Computed values

Crystal; System; Functional; Remark; Result
Ru(0001), with a full layer of H in fcc hollows; "C atom (in C12H31MoN4, which has no bond to the surface; bonded to 3 H and N; C-N 1.45 Å) of reacted Mo(NtBu)2(NMe2)2 (turned into C12H31MoN4 (with H from the slab, with no bond to the surface)), coverage 0.63 per nm²"; r2SCAN ΔSCF on r2SCAN+rVV10 geometries; "not checked against measurements; other products may be lower; a charge-transfer final state, so the main line may lie higher"; "core-level C 1s binding-energy shift (relative to C bonded to 3 H and N in gaseous Mo(NtBu)2(NMe2)2, after adding the adsorbate-free surface's work function) 0.16 eV; final-state (screening) part of the C 1s shift (relative to C bonded to 3 H and N in gaseous Mo(NtBu)2(NMe2)2, after adding the adsorbate-free surface's work function) -1.50 eV"
α-cristobalite SiO₂(101) slab with single (Q3) silanols at a coverage of 4.9 nm⁻²; "C atom (in CHCoO2; bonded to H, 2 O and Co) of the adsorbed product of the step O-Co(C5H5)* + HCOOH → O-Co(O2CH)* + CpH (earlier: CoCp2 binds at O-H and loses Cp as CpH), θ = 0.61 nm⁻²"; HSE06 ΔSCF on r2SCAN+rVV10 geometries; "not checked against measurements; the product may have lower forms; less sure, as electrons probably drifted into a level that the hole pulls down"; core-level C 1s binding-energy shift (relative to C bonded to H and 2 O in gaseous HCOOH) -1.02 eV